GeSi5C6 [P31m] by HISS -> theoretical minimum direct energy gap 3.701 eV
PbNb2C [P6_3/mmc], on the lattice of Nb2GaC by PET-OMat-S (machine-learned potential) (remark: without LO-TO splitting) -> highest Γ-point phonon frequency 696 cm-1